DFT results

monoclinic HfO2 (#14), (Sr_Hf + Sr_Hf) complex
functional: DFT-HSE06
remark: shallow levels aren't counted
lower limit of the stable charge-state range: -4 e